DFT results

1. zinc germanium arsenide (P$\bar{4}$m2, #115): rev-vdW-DF2 mean density of states in a window of roughly ±0.2 eV centred on E$_{F}$ 0.061 states/eV per atom
2. Ru2Cu (P-6m2): rSCAN mean density of states in a window of roughly ±0.2 eV centred on E$_{F}$ 0.671 states/eV per atom, spin polarization ratio near the Fermi energy 5.93 %, maximum site-projected spin moment 0.970 μB
3. Ga3AlP2Bi2 (R3m): rev-vdW-DF2 mean density of states in a window of roughly ±0.2 eV centred on E$_{F}$ 0.096 states/eV per atom
4. aluminum tin selenide (AlSnSe$_{3}$) (P$\bar{3}$1m, #162), on the lattice of InSnSe3: rVV10 mean density of states in a window of roughly ±0.2 eV centred on E$_{F}$ 0.128 states/eV per atom
5. Sn2SSeTe2 (P3m1): HSE mean density of states in a window of roughly ±0.2 eV centred on E$_{F}$ 0.211 states/eV per atom
6. Hf$_{3}$BN$_{2}$ (Immm, #71), -1.5% biaxial strain in the (001) plane: WC mean density of states in a window of roughly ±0.2 eV centred on E$_{F}$ 0.244 states/eV per atom
7. strontium manganese oxide (Sr$_{2}$MnO$_{3}$) (Immm, #71): HSE mean density of states in a window of roughly ±0.2 eV centred on E$_{F}$ 0.078 states/eV per atom, spin polarization ratio near the Fermi energy -5.26 %, maximum site-projected spin moment 3.512 μB
8. Ca-Ag-Ga compound CaAg$_{2}$Ga$_{3}$ (P6/mmm, #191), on the lattice of CaPd2Ga3: r²SCAN+SOC mean density of states in a window of roughly ±0.2 eV centred on E$_{F}$ 0.226 states/eV per atom